First-principles data

| Compound | Functional | Remark | log10 of the rate constant of the forward reaction in s⁻¹ at 200 °C | log10 of the rate constant of the forward reaction in s⁻¹ at 300 °C | log10 of the rate constant of the forward reaction in s⁻¹ at 400 °C | log10 of the site-normalized backward rate constant in s⁻¹ at unit coverages, 300 °C |
|---|---|---|---|---|---|---|
| decomposition of adsorbed CH3C(CH)N to adsorbed CH3CN and adsorbed CH on the Mo(110) surface | harmonic transition-state theory on RPBE//rev-vdW-DF2 | - | 6.4 | 7.6 | 8.4 | 0.8 |
| elementary step c-(CH(O)CHCHCHCHCH)* → C6H6* + O* over Ru(10-11) | harmonic transition-state theory on r2SCAN+rVV10//rev-vdW-DF2 | the same calculation in rev-vdW-DF2 missed its lab check on barriers | 7.9 | 8.9 | 9.5 | -2.4 |
| SiF3* dissociation to SiF2* + F* at the (211) surface of rhodium | harmonic transition-state theory on rev-vdW-DF2 | this method missed its lab check on barriers | 4.9 | 6.2 | 7.2 | 8.7 |